Simulation summary

Hf3Zr2C2N3 (Cm), +3% biaxial strain in the (100) plane, other dimensions held; PET-OMAD-S (machine-learned potential); strain energy 35.38 meV/atom; avg. in-plane stress (+ = tension) 14.92 GPa
Na2TiWO6 (sodium titanium tungsten oxide) (R3), -1.5% uniaxial strain along [11-20], other dimensions held; SevenNet-l3i5 (machine-learned potential); strain energy 1.814 meV/atom; stress along the uniaxial loading direction (positive for tension) -3.402 GPa
B1 lithium chloride, +2% biaxial strain in the (001) plane, other dimensions held; CHGNet 0.3.0 (machine-learned potential); strain energy 2.710 meV/atom; avg. in-plane stress (+ = tension) 0.949 GPa
Hf5ZrN6 (hafnium zirconium nitride) (P2/m), +2% biaxial strain in the (001) plane; PET-OMat-S (machine-learned potential); strain energy 11.45 meV/atom; avg. in-plane stress (+ = tension) 7.779 GPa
BaO6BrCl (Cc), +2.4% biaxial strain in the (010) plane; DFT (PBEsol); strain energy 2.461 meV/atom; avg. in-plane stress (+ = tension) 1.030 GPa
tetragonal PTO, +0.8% biaxial strain in the (110) plane; PET-MAD-S 1.6 (machine-learned potential); strain energy 0.927 meV/atom; avg. in-plane stress (+ = tension) 1.397 GPa
TiMo3S8 (titanium molybdenum sulfide) (P-6m2), -3% biaxial strain in the (0001) plane, other dimensions held; rev-vdW-DF2; strain energy 28.28 meV/atom; avg. in-plane stress (+ = tension) -8.799 GPa
Mn6IrPt intermetallic (P-6m2), +0.5% biaxial strain in the (0001) plane; DFT-LDA (remark: doubtful: it includes the strain energy of another functional's geometry); strain energy 8.664 meV/atom
Mg4Zn3O7 (magnesium zinc oxide) (Cm), +3% uniaxial strain along [001], other dimensions held; rigid-ion Morse (force field); strain energy 8.265 meV/atom; stress along the uniaxial loading direction (positive for tension) 9.356 GPa
CaCu5-type lanthanum pentanickel (P6/mmm), +0.8% biaxial strain in the (0001) plane; PET-OMat-S (machine-learned potential); strain energy 1.251 meV/atom; avg. in-plane stress (+ = tension) 1.757 GPa
ordered FeSe0.5Te0.5 (Pmmn), -1.6% uniaxial strain along [001]; SevenNet-0 (machine-learned potential) (remark: doubtful: it relaxed to a cell whose proportions differ from the given one's by over 8%); strain energy 0.461 meV/atom; stress along the uniaxial loading direction (positive for tension) -0.553 GPa
silicon dioxide (SiO2) (C222_1), -1.5% biaxial strain in the (100) plane; r2SCAN meta-GGA; strain energy 2.652 meV/atom; avg. in-plane stress (+ = tension) -1.442 GPa
ScGeSe2I (I-4m2), -1.6% biaxial strain in the (001) plane; DFT (PBEsol); strain energy 3.191 meV/atom; avg. in-plane stress (+ = tension) -1.126 GPa
A-lanthana, +1.5% biaxial strain in the (10-10) plane, other dimensions held; PET-OMat-S (machine-learned potential); strain energy 5.389 meV/atom; avg. in-plane stress (+ = tension) 3.347 GPa
magnesium sulphate (MgSO4) (Cmcm), -0.75% uniaxial strain along [010]; PET-MAD-S 1.6 (machine-learned potential); strain energy 0.231 meV/atom; stress along the uniaxial loading direction (positive for tension) -0.900 GPa
wurtzite cadmium selenide (P6_3mc), +2.4% biaxial strain in the (0001) plane; PET-OMAD-S (machine-learned potential); strain energy 8.091 meV/atom; avg. in-plane stress (+ = tension) 1.896 GPa